triclinic Cu3V2F12·12H2O (space group P-1) was studied in r2SCAN+U, where its B0 equals 34 GPa.

orthorhombic Zn6GaAl5 (space group Cmmm) was studied in r²SCAN, where its B0 equals 87 GPa.